PBE0-D3(BJ)//ωB97X-D3(BJ) gives gaseous IrOI2⁺ (singlet, cation of: diiodooxoiridium) (remark: a ground state's spin is unsure) an electronic energy of the triplet relative to the singlet of 0.05 eV.
ωB97M-V//ωB97X-D3(BJ) predicts that gaseous HfCp(OMe) (name: (cyclopentadienyl)(methoxo)hafnium) (remark: spin-contaminated) has an electronic energy of the triplet relative to the singlet of 0.38 eV.
PBE0-D3(BJ)//ωB97X-D3(BJ) predicts that gaseous Zr(OiPr)2 (name: diisopropoxozirconium) (remark: a ground state's spin is unsure) has an electronic energy of the triplet relative to the singlet of -0.01 eV.
ωB97M-V//ωB97X-D3(BJ) gives gaseous AlO2⁺ (singlet, rearranged, cation of: aluminium dioxide) (remark: a ground state's spin is unsure; spin-contaminated) an electronic energy of the triplet relative to the singlet of -0.01 eV.
r2SCAN-D4//ωB97X-D3(BJ) gives gaseous Mo(EtCp)(CO)2⁺ (singlet, rearranged, cation of: dicarbonyl(ethylcyclopentadienyl)molybdenum) (remark: a ground state's spin is unsure) an electronic energy of the triplet relative to the singlet of -0.01 eV.
PBE0-D3(BJ)//ωB97X-D3(BJ) gives gaseous HfF2(NH3) (name: amminedifluorohafnium) (remark: the spin-orbit correction may lower a closed shell slightly too much) an electronic energy of the triplet relative to the singlet of 0.40 eV.
B2GP-PLYP-D3(BJ)//ωB97X-D3(BJ) gives gaseous Ta(NtBu)Br (name: bromo(tert-butylimido)tantalum) (remark: a ground state's spin is unsure) an electronic energy of the triplet relative to the singlet of 0.09 eV.
ωB97M-V//ωB97X-D3(BJ) predicts that gaseous Hf(MeCp)Me(OMe)⁻ (singlet, anion of: methoxo(methyl)(methylcyclopentadienyl)hafnium) (remark: more diffuse functions might bind the anion more) has an electronic energy of the triplet relative to the singlet of 0.45 eV.
B2GP-PLYP-D3(BJ)//ωB97X-D3(BJ) predicts that gaseous MoCp2Br⁻ (singlet, anion of: bromobis(cyclopentadienyl)molybdenum) has an electronic energy of the triplet relative to the singlet of 0.72 eV.
r2SCAN-D4//ωB97X-D3(BJ) gives gaseous PtBr(CO)⁺ (singlet, cation of: bromo(carbonyl)platinum) an electronic energy of the triplet relative to the singlet of 0.49 eV.
PBE0-D3(BJ)//ωB97X-D3(BJ) predicts that gaseous TaF2(NH2) (name: amidodifluorotantalum) has an electronic energy of the triplet relative to the singlet of 0.13 eV.
B2GP-PLYP-D3(BJ)//ωB97X-D3(BJ) predicts that gaseous Ru(allyl)⁻ (singlet, anion of: (allyl)ruthenium) (remark: a ground state's spin is unsure; lacks the spin-orbit correction) has an electronic energy of the triplet relative to the singlet of 0.02 eV and an electronic energy of the quintet relative to the singlet of 0.53 eV.